r2SCAN with semicore states gives an O atom (bonded to 4 In at 2.06 to 2.36 Å) in amorphous InZnO_x (In/Zn = 5/1) (quenched sample no. 2, free of defects) (remark: such values missed their lab check; a learned potential made the glass) an electric quadrupole coupling constant C_Q of the O-17 nucleus of -2.38 MHz.
HSE06 on r2SCAN geometries predicts that an O atom (bonded to 1 In, 1 Ga and 1 Zn at 1.86 to 2.08 Å) in low-density a-InGaZnO4 model with ρ = 4.75 g·cm⁻³ (quenched sample no. 4, free of defects) (remark: such values missed their lab check; a learned potential made the glass) has an electric quadrupole coupling constant C_Q of the O-17 nucleus of 5.00 MHz.
DFT-r2SCAN predicts that an O atom (bonded to 2 Ga and 1 Zn; 2.75 Å from the defect) (the higher in coupling of 2 such) at interstitial H (charge -1; as H on metal; nearest metals Ga at 1.6 Å, Zn at 1.8 Å, Ga at 2.9 Å, Ga at 3.2 Å and Zn at 3.2 Å) in amorphous GaZnO_x (Ga/Zn = 2/1) (remark: such values missed their lab check; a learned potential made the glass; usually not the lowest form at this charge; includes a lasting rearrangement of the glass) has an electric quadrupole coupling constant C_Q of the O-17 nucleus of 5.57 MHz and an EFG asymmetry parameter η of 0.75.
HSE06 on r2SCAN geometries predicts that an O atom (bonded to 2 In and 1 Ga; 1.65 Å from the defect) at interstitial H (charge -1; as a hydroxyl; nearest metals In at 2.6 Å, In at 2.6 Å, In at 2.7 Å, Ga at 2.8 Å and Ga at 2.9 Å) in amorphous InGaO_x (In/Ga = 3/1) (remark: such values missed their lab check; a learned potential made the glass; it may ionize in a larger cell; metals trap two of the electrons, and in HSE06 such forms are almost never as stable as charge +1) has an electric quadrupole coupling constant C_Q of the O-17 nucleus of 3.45 MHz.